Simulation summary

- PdPtSi (Pm): DFT-PBEsol Si–neighbour distance averaged over the 9 closest atoms 2.543 Å
- LuNiP (F-43m), neutral Cu in an interstitial position (Cu$_{\mathrm{i}}$), 24-atom cell: DFT-PBE computed energy gap between occupied and unoccupied states 0.000 eV
- Al$_2$NP (P3m1), neutral P self-interstitial (P$_{\mathrm{i}}$), under -2% of biaxial strain in the (0001) plane (on the ordered crystal's own axes), 36-atom cell: DFT-PBEsol largest host-atom relaxation distance 1.685 Å
- SnGe$_3$ (P3m1), Sb atom occupying a Sn lattice site (Sb$_{\mathrm{Sn}}$), 25% Sb: DFT (r2SCAN) (remark: doubtful) density of states N(E) averaged over approximately E$_F$ ± 0.4 eV 0.215 states/eV per atom
- InBP$_2$ (P3m1), (11-20)-oriented surface, 7.3 Å film: DFT-PBE specific surface energy 0.02 J/m²
- TaWO$_4$ (Cmmm), (010)-oriented surface, 3.6 Å film: DFT-PBEsol electron work function 5.30 eV
- Co$_2$AsSb (Cm), (010)-oriented surface, 5.5 Å film: DFT-PBEsol density of states N(E) averaged over approximately E$_F$ ± 0.2 eV 1.111 states/eV per atom
- VCrPt$_4$ (C2/m): MACE-MPA-0 (machine-learned potential) (remark: not the ground state) formation energy from the elements -0.38 eV per atom